First-principles data

| formula | symmetry | case | theory | result |
|---|---|---|---|---|
| Pb0.257Ba0.743Se | Fm-3m, cubic | disordered solid solution | r2SCAN+rVV10 | mean nearest neighbour distances (Pb–Se) 3.18 Å; mean nearest neighbour distances (Ba–Se) 3.27 Å |
| Be1 Li1 P1 | P4/nmm, tetragonal | Li-site Yb | r2SCAN with HSE06 band edges | unpaired electrons (charge +2) 1; unpaired electrons (charge +1) 0.00 |